First-principles data

Within r²SCAN+rVV10, a monolayer of NbOI2-structured NbOClBr with its Cl above and its Br below (structural relaxation initialized in a polar state) (remark: this method missed its lab check) is found to have a polar displacement of the metals along the metal-oxygen chain axis of 0.115 Å.